Computed values

Calculations on SrCa2N2 (P-3m1) with DFT (r2SCAN) yield a me* (DOS) of 0.36 mₑ, a 300 K effective density of conduction-band states NC of 5.5e+18 cm⁻³, a CB1–CB2 separation of 1.50 eV, a mh of 1.7 mₑ, a valence-band density-of-states effective mass of 4.0 mₑ and a valence band effective density of states Nv at room temperature of 2e+20 cm⁻³.
With DFT (r2SCAN), we obtain for PbCePa2O8 (I-4m2) a me* (DOS) of 8.5 mₑ, a 300 K effective density of conduction-band states NC of 6.2e+20 cm⁻³, a CB1–CB2 separation of 0.03 eV, a mh of 1.2 mₑ, a valence-band density-of-states effective mass of 2.2 mₑ and a valence band effective density of states Nv at room temperature of 8e+19 cm⁻³.
Calculations on Mg2PdH4 (C2/c) with DFT (r2SCAN) yield a me* (DOS) of 1.1 mₑ, a 300 K effective density of conduction-band states NC of 3e+19 cm⁻³, a CB1–CB2 separation of 0.34 eV, a mh of 0.85 mₑ, a valence-band density-of-states effective mass of 2.9 mₑ and a valence band effective density of states Nv at room temperature of 1.2e+20 cm⁻³.
With r2SCAN+rVV10, we obtain for KZn2TlSb2 (P-3m1) a me* (DOS) of 0.61 mₑ, a 300 K effective density of conduction-band states NC of 1.2e+19 cm⁻³, a CB1–CB2 separation of 0.64 eV, a mh of 0.43 mₑ, a valence-band density-of-states effective mass of 0.97 mₑ and a valence band effective density of states Nv at room temperature of 2.4e+19 cm⁻³.
With r2SCAN+rVV10, we obtain for Cs2PrNdS4 (P2/m) a me* (DOS) of 1.2 mₑ, a 300 K effective density of conduction-band states NC of 3.3e+19 cm⁻³, a CB1–CB2 separation of 0.00 eV, a mh of 1.1 mₑ, a valence-band density-of-states effective mass of 2.0 mₑ and a valence band effective density of states Nv at room temperature of 7.1e+19 cm⁻³.
With DFT (r2SCAN), we obtain for SrGaGeH (P3m1) a me* (DOS) of 1.1 mₑ, a 300 K effective density of conduction-band states NC of 3.1e+19 cm⁻³, a CB1–CB2 separation of 0.96 eV, a mh of 0.40 mₑ, a valence-band density-of-states effective mass of 0.73 mₑ and a valence band effective density of states Nv at room temperature of 1.6e+19 cm⁻³.
Calculations on NiTiF6 (R-3) with r2SCAN+U yield a me* (DOS) of 30 mₑ, a 300 K effective density of conduction-band states NC of 4.2e+21 cm⁻³, a spacing of the two lowest conduction bands in the spin channel of the CBM of 0.00 eV, a mh of 15 mₑ, a valence-band density-of-states effective mass of 17 mₑ and a valence band effective density of states Nv at room temperature of 1.7e+21 cm⁻³.
Calculations on AgI3O8 (Pnc2) with DFT (r2SCAN) yield a me* (DOS) of 1.7 mₑ, a 300 K effective density of conduction-band states NC of 5.8e+19 cm⁻³, a CB1–CB2 separation of 0.00 eV, a mh of 15 mₑ, a valence-band density-of-states effective mass of 13 mₑ and a valence band effective density of states Nv at room temperature of 1.2e+21 cm⁻³.
Calculations on Na4LiNp3N8 (R-3m) with DFT (r2SCAN) yield a me* (DOS) of 30 mₑ, a 300 K effective density of conduction-band states NC of 4.1e+21 cm⁻³, a spacing of the two lowest conduction bands in the spin channel of the CBM of 0.00 eV, a mh of 3.1 mₑ, a valence-band density-of-states effective mass of 3.1 mₑ and a valence band effective density of states Nv at room temperature of 1.3e+20 cm⁻³.
Calculations on Rb3Zn2MnF9 (P-3m1) with r2SCAN+U yield a me* (DOS) of 0.47 mₑ, a 300 K effective density of conduction-band states NC of 8.2e+18 cm⁻³, a spacing of the two lowest conduction bands in the spin channel of the CBM of 1.78 eV, a mh of 2.5 mₑ, a valence-band density-of-states effective mass of 4.1 mₑ and a valence band effective density of states Nv at room temperature of 2.1e+20 cm⁻³.
Calculations on Cs6O(AsO4)Br (F-43m) with r2SCAN+rVV10 yield a me* (DOS) of 0.40 mₑ, a 300 K effective density of conduction-band states NC of 6.3e+18 cm⁻³, a CB1–CB2 separation of 0.86 eV, a mh of 9.9 mₑ, a valence-band density-of-states effective mass of 25 mₑ and a valence band effective density of states Nv at room temperature of 3.1e+21 cm⁻³.
Calculations on Mg2CdZn2S5 (I-4m2) with DFT (r2SCAN) yield a me* (DOS) of 0.23 mₑ, a 300 K effective density of conduction-band states NC of 2.8e+18 cm⁻³, a CB1–CB2 separation of 1.08 eV, a mh of 1.4 mₑ, a valence-band density-of-states effective mass of 4.2 mₑ and a valence band effective density of states Nv at room temperature of 2.1e+20 cm⁻³.
Calculations on MgCo3O(PO4)3 (P-1) with r2SCAN+U yield a me* (DOS) of 15 mₑ, a 300 K effective density of conduction-band states NC of 1.4e+21 cm⁻³, a spacing of the two lowest conduction bands in the spin channel of the CBM of 0.21 eV, a mh of 13 mₑ, a valence-band density-of-states effective mass of 10 mₑ and a valence band effective density of states Nv at room temperature of 8.4e+20 cm⁻³.
With DFT (r2SCAN), we obtain for Sr6Pd5O15 (C2) a me* (DOS) of 5.4 mₑ, a 300 K effective density of conduction-band states NC of 3.2e+20 cm⁻³, a CB1–CB2 separation of 0.03 eV, a mh of 48 mₑ, a valence-band density-of-states effective mass of 18 mₑ and a valence band effective density of states Nv at room temperature of 1.9e+21 cm⁻³.
With r2SCAN+rVV10, we obtain for PbPtBr6 (C2/c) a me* (DOS) of 2.2 mₑ, a 300 K effective density of conduction-band states NC of 8e+19 cm⁻³, a CB1–CB2 separation of 0.02 eV, a mh of 5.0 mₑ, a valence-band density-of-states effective mass of 9.4 mₑ and a valence band effective density of states Nv at room temperature of 7.3e+20 cm⁻³.
With DFT (r2SCAN), we obtain for NaCl a me* (DOS) of 0.41 mₑ, a 300 K effective density of conduction-band states NC of 6.5e+18 cm⁻³, a mh of 3.1 mₑ, a valence-band density-of-states effective mass of 7.2 mₑ, a valence band effective density of states Nv at room temperature of 4.8e+20 cm⁻³ and an energy spacing of the two uppermost valence bands of 0.00 eV.
With r2SCAN+rVV10, we obtain for C20H20N6O8Zn (P-1) a me* (DOS) of 8.4 mₑ, a 300 K effective density of conduction-band states NC of 6.2e+20 cm⁻³, a CB1–CB2 separation of 0.02 eV, a mh of 6.2 mₑ, a valence-band density-of-states effective mass of 13 mₑ and a valence band effective density of states Nv at room temperature of 1.2e+21 cm⁻³.
With DFT (r2SCAN), we obtain for CdTa(BF4)F6 (P21/c) a me* (DOS) of 18 mₑ, a 300 K effective density of conduction-band states NC of 2e+21 cm⁻³, a CB1–CB2 separation of 0.00 eV, a mh of 35 mₑ, a valence-band density-of-states effective mass of 16 mₑ and a valence band effective density of states Nv at room temperature of 1.6e+21 cm⁻³.
Calculations on Sr4SBr6 (P42/nmc) with r2SCAN+rVV10 yield a me* (DOS) of 0.36 mₑ, a 300 K effective density of conduction-band states NC of 5.4e+18 cm⁻³, a CB1–CB2 separation of 0.75 eV, a mh of 23 mₑ, a valence-band density-of-states effective mass of 18 mₑ and a valence band effective density of states Nv at room temperature of 1.9e+21 cm⁻³.
With DFT (r2SCAN), we obtain for Na2PdS8O26 (P21/c) a me* (DOS) of 18 mₑ, a 300 K effective density of conduction-band states NC of 1.9e+21 cm⁻³, a CB1–CB2 separation of 0.00 eV, a valence-band density-of-states effective mass of 26 mₑ, a valence band effective density of states Nv at room temperature of 3.3e+21 cm⁻³ and an energy spacing of the two uppermost valence bands of 0.00 eV.
Calculations on In2Te2Se (I41md) with r2SCAN+rVV10 yield a me* (DOS) of 0.33 mₑ, a 300 K effective density of conduction-band states NC of 4.7e+18 cm⁻³, a CB1–CB2 separation of 0.18 eV, a mh of 0.51 mₑ, a valence-band density-of-states effective mass of 1.4 mₑ and a valence band effective density of states Nv at room temperature of 4.3e+19 cm⁻³.
With r2SCAN+U, we obtain for MgTiMo(PO4)3 (R3c) a me* (DOS) of 23 mₑ, a 300 K effective density of conduction-band states NC of 2.8e+21 cm⁻³, a spacing of the two lowest conduction bands in the spin channel of the CBM of 0.00 eV, an E_CBM(opposite spin) − E_CBM of 0.05 eV, a mh of 6.8 mₑ and a valence-band density-of-states effective mass of 7.0 mₑ.
With r2SCAN+rVV10, we obtain for C13H8BrN3O (P-1) a me* (DOS) of 5.7 mₑ, a 300 K effective density of conduction-band states NC of 3.4e+20 cm⁻³, a CB1–CB2 separation of 0.09 eV, a mh of 3.4 mₑ, a valence-band density-of-states effective mass of 9.3 mₑ and a valence band effective density of states Nv at room temperature of 7.1e+20 cm⁻³.
With DFT (r2SCAN), we obtain for InF3 (Pnma) a me* (DOS) of 0.40 mₑ, a 300 K effective density of conduction-band states NC of 6.2e+18 cm⁻³, a CB1–CB2 separation of 2.99 eV, a mh of 4.8 mₑ, a valence-band density-of-states effective mass of 18 mₑ and a valence band effective density of states Nv at room temperature of 1.9e+21 cm⁻³.